Calculated properties

At the scalar-relativistic r²SCAN level, an isolated pair of neutral Ba and La atoms (lowest electronic state found, the interaction energy over the bare nuclei's repulsion) (remark: not checked against measurements) shows a φ(r = 0.8 Å) of 0.0138, a φ(r = 0.9 Å) of 0.00995, a φ(r = 1 Å) of 0.00736 and a φ(r = 1.1 Å) of 0.00560.